TaTiN2 in I41/amd, tetragonal, F bound to the N vacancy by PBEsol on rescaled r²SCAN geometries (remark: not checked against measurements; the real crystal is probably full of vacancies, unlike this ideal one) → log10 of the vacancies per host atom needed to trap half of the F (100 °C) -62.0, log10 of the vacancies per host atom needed to trap half of the F (400 °C) -34.5, log10 of the vacancies per host atom needed to trap half of the F (800 °C) -21.8
Nb4N3 in I4/mmm, tetragonal, F bound to the N vacancy, the lowest of the inequivalent N sites by r2SCAN meta-GGA (remark: not checked against measurements; the lowest interstitial has a host atom off its site, which may take a high barrier to reach) → log10 of the vacancies per host atom needed to trap half of the F (100 °C) -12.8, log10 of the vacancies per host atom needed to trap half of the F (400 °C) -7.0, log10 of the vacancies per host atom needed to trap half of the F (800 °C) -4.3
platinum dialuminide (PtAl2) in Fm-3m, cubic, F bound to the Pt vacancy by PBEsol on rescaled r²SCAN geometries (remark: not checked against measurements; the lowest interstitial has a host atom off its site, which may take a high barrier to reach; in the undisturbed crystal it would dissolve less, bind to vacancies more strongly and perhaps move faster) → log10 of the vacancies per host atom needed to trap half of the F (100 °C) -21.5, log10 of the vacancies per host atom needed to trap half of the F (400 °C) -12.0, log10 of the vacancies per host atom needed to trap half of the F (800 °C) -7.6
columbium carbide (NbC) in Fm-3m, cubic, F bound to the C vacancy by PBEsol on rescaled r²SCAN geometries (remark: not checked against measurements) → log10 of the vacancies per host atom needed to trap half of the F (100 °C) -51.7, log10 of the vacancies per host atom needed to trap half of the F (400 °C) -28.3, log10 of the vacancies per host atom needed to trap half of the F (800 °C) -17.4
niobium(III) nitride (NbN) in P-6m2, hexagonal, F bound to the N vacancy by r2SCAN meta-GGA (remark: not checked against measurements) → log10 of the vacancies per host atom needed to trap half of the F (100 °C) -53.0, log10 of the vacancies per host atom needed to trap half of the F (400 °C) -29.7, log10 of the vacancies per host atom needed to trap half of the F (800 °C) -19.0